Calculated properties

We ran revTPSS on Co3 Fe1 in Cmmm, No. 65 (+2.4% biaxial strain in the (001) plane, other dimensions held) and found that its magnetic moment is 1.9 μB per atom.